DFT results

| compound | symmetry | functional | result |
|---|---|---|---|
| Y2FeZnC | P4/mmm, no. 123 | r²SCAN | ε″ (interband, 0.5 eV) 43; ε″ (interband, 0.75 eV) 28; ε″ (interband, 1 eV) 23; ε″ (interband, 1.25 eV) 14; ε″ (interband, 1.5 eV) 12; ε″ (interband, 2 eV) 19 |
| CeHgV2O8 | I-4m2 | r²SCAN | cerium 5d occupation number per atom 1.3; centre of gravity of the occupied Ce 5d states with respect to the top of the valence band -2.80 eV; cerium 4f occupation number per atom 0.8; centre of gravity of the occupied Ce 4f states with respect to the top of the valence band -1.42 eV; mercury 5d occupation number per atom 9.9; centre of gravity of the occupied Hg 5d states with respect to the top of the valence band -4.13 eV |
| Cs3PuO4(OH)2·3H2O | C2/c | r²SCAN | net magnetization 0.040 T |
| CaZn2Al5 | Immm, no. 71 | r²SCAN | spectral reflectance R(λ) at 450 nm 74 %; spectral reflectance R(λ) at 550 nm 71 %; spectral reflectance R(λ) at 633 nm 64 %; spectral reflectance R(λ) at 650 nm 64 % |
| C11H14Cl3NO3 | P21, no. 4 | r2SCAN+rVV10 | m* of holes at 13° from the normal to (001) 9.4 m_e; effective hole mass along a direction 13° from the a axis 21 m_e; effective mass of holes in the b direction 21 m_e |
| PdPtSb | P4/nmm | r²SCAN | mean Pd Bader volume 18.1 Å3; mean Pt Bader volume 17.7 Å3; mean Sb Bader volume 18.8 Å3 |
| BaMnNiP2 | I-4m2, no. 119 | r²SCAN | volume scaling exponent of the magnetic moment 0.94; modulus of hydrostatic compression 67.7 GPa |
| NaAgMnBr4 | Imma, no. 74 | r2SCAN+U+rVV10 | highest spin moment in any atom-centred sphere 4.44 μ_B |